Crystal, Space group, Case, Method, Result, experimental value
CsLiFe2S4, Cm, -, r²SCAN, density ρ 2.77 g cm⁻³; E_hull (compound itself excluded from the hull) 107 meV atom⁻¹; cohesive energy 3.83 eV/atom, -
Mn₂LiO₃, Immm, -, r²SCAN, density ρ 4.84 g cm⁻³; E_hull (compound itself excluded from the hull) 17 meV atom⁻¹; cohesive energy 4.83 eV/atom; DOS at the Fermi level 0.29 per eV per atom, -
SnGaLa, P3m1, -, r²SCAN, density ρ 6.68 g cm⁻³; E_hull (compound itself excluded from the hull) -24 meV atom⁻¹; cohesive energy 4.16 eV/atom; DOS at the Fermi level 0.04 per eV per atom, -
Re₃YB₂, P6/mmm, -, r²SCAN, density ρ 13.42 g cm⁻³; cohesive energy 6.74 eV/atom; DOS at the Fermi level 0.617 per eV per atom, -
BaNpO3, Pm-3m, -, r²SCAN, density ρ 8.05 g cm⁻³, -
CrFeKO₄, Cc, -, r²SCAN+U, density ρ 3.09 g cm⁻³; E_hull (compound itself excluded from the hull) 120 meV atom⁻¹, -
CrPdLiF₆, P3̄1c, -, r²SCAN+U, density ρ 4.52 g cm⁻³; E_hull (compound itself excluded from the hull) -13 meV atom⁻¹, -
BaCuP7, P21, -, r²SCAN, density ρ 3.04 g cm⁻³; E_hull (compound itself excluded from the hull) 102 meV atom⁻¹; cohesive energy 3.65 eV/atom, -
Ba₂P₂PoS₅, P1̄, -, r²SCAN+rVV10, density ρ 4.24 g cm⁻³; cohesive energy 4.20 eV/atom, -
MnNiLa₂O₆, P2₁/c, -, PBE, density ρ 6.83 g cm⁻³; E_hull (compound itself excluded from the hull) -32 meV atom⁻¹; cohesive energy 6.04 eV/atom, -
Ca2MnO3, Fddd, -, r²SCAN+U, density ρ 3.96 g cm⁻³; E_hull (compound itself excluded from the hull) 22 meV atom⁻¹, -
RbSbAsF7, P1, -, r²SCAN+D3, density ρ 3.96 g cm⁻³, -
ScNi2Si, Cmcm, -, r²SCAN, density ρ 5.85 g cm⁻³; E_hull (compound itself excluded from the hull) 62 meV atom⁻¹; cohesive energy 5.23 eV/atom; DOS at the Fermi level 0.43 per eV per atom, -
Cr₃SbS₆, R3, -, r²SCAN, density ρ 4.12 g cm⁻³; E_hull (compound itself excluded from the hull) 98 meV atom⁻¹; cohesive energy 3.84 eV/atom; DOS at the Fermi level 0.08 per eV per atom, -
Rb₂TeO₃, C2/m, -, r²SCAN, density ρ 4.09 g cm⁻³; E_hull (compound itself excluded from the hull) 11 meV atom⁻¹; cohesive energy 3.65 eV/atom, -
Ni(OH)3, P1, -, r²SCAN+U+rVV10, density ρ 3.90 g cm⁻³; E_hull (compound itself excluded from the hull) 33 meV atom⁻¹, -
La5CoSi2, Fmmm, -, r²SCAN, density ρ 6.07 g cm⁻³; cohesive energy 4.63 eV/atom; DOS at the Fermi level 0.86 per eV per atom, -
BeCaSiO₄, I4̄, -, PBE, density ρ 2.83 g cm⁻³; E_hull (compound itself excluded from the hull) 15 meV atom⁻¹; cohesive energy 6.16 eV/atom, -
Sr2Lu4ZnO9, C2/m, -, r²SCAN, density ρ 8.20 g cm⁻³; E_hull (compound itself excluded from the hull) 46 meV atom⁻¹; cohesive energy 6.33 eV/atom, -
Co2IO6, P312, -, r²SCAN, density ρ 6.07 g cm⁻³; E_hull (compound itself excluded from the hull) 39 meV atom⁻¹; cohesive energy 3.88 eV/atom, -
TiMn₃O₆, R3, -, PBE, density ρ 4.89 g cm⁻³; E_hull (compound itself excluded from the hull) 33 meV atom⁻¹; cohesive energy 5.58 eV/atom, -
La2Os2I, P63/mmc, -, r²SCAN+rVV10, density ρ 9.12 g cm⁻³; E_hull (compound itself excluded from the hull) -44 meV atom⁻¹; DOS at the Fermi level 0.88 per eV per atom, -
SnAuF₈, P1̄, without spin polarization, r²SCAN, density ρ 5.46 g cm⁻³; cohesive energy 3.15 eV/atom, -
CaRb₂H₄, I4/mmm, -, r²SCAN+rVV10, density ρ 2.46 g cm⁻³; E_hull (compound itself excluded from the hull) 7 meV atom⁻¹; cohesive energy 2.34 eV/atom, -
BiY₃O₄Br₄, P4mm, -, r²SCAN+rVV10, density ρ 5.87 g cm⁻³; E_hull (compound itself excluded from the hull) 5 meV atom⁻¹; cohesive energy 5.51 eV/atom, -
Mn2TaAs2F3, Cm, -, r²SCAN+rVV10, density ρ 6.35 g cm⁻³; E_hull (compound itself excluded from the hull) 273 meV atom⁻¹; cohesive energy 4.61 eV/atom, -
GaZnSbTe, P1, -, r²SCAN+rVV10, density ρ 5.62 g cm⁻³; E_hull (compound itself excluded from the hull) 41 meV atom⁻¹; cohesive energy 2.83 eV/atom, -
BiInAu₂Sc₂, I4̄2d, -, PBE, density ρ 9.30 g cm⁻³; E_hull (compound itself excluded from the hull) 10 meV atom⁻¹; cohesive energy 3.84 eV/atom, -
W3B2, P4/mbm, -, PBE, density ρ 16.36 g cm⁻³; E_hull (compound itself excluded from the hull) 37 meV atom⁻¹; cohesive energy 7.81 eV/atom; DOS at the Fermi level 0.42 per eV per atom, -
In₂Au, P2₁/c, -, PBE, density ρ 9.33 g cm⁻³; E_hull (compound itself excluded from the hull) 86 meV atom⁻¹; cohesive energy 2.72 eV/atom; DOS at the Fermi level 0.38 per eV per atom, In2Au (Fm-3m): density = 10.3 g/cm³
GdCs₃Br₂Cl₄, C2/c, -, PBE, density ρ 3.02 g cm⁻³; E_hull (compound itself excluded from the hull) 10 meV atom⁻¹; cohesive energy 3.54 eV/atom, -
CsP2O4N, Cm, -, r²SCAN, density ρ 3.47 g cm⁻³; E_hull (compound itself excluded from the hull) 9 meV atom⁻¹; cohesive energy 4.96 eV/atom, -